Computed values

Formula & Space group & Method & V/N [Å3/atom] \\
\hline
V4NiGa & Cmmm & SevenNet-0 (machine-learned potential) & 13.4 \\
HfZrSnSe6 & R3 & HSE06+D3 & 26.4 \\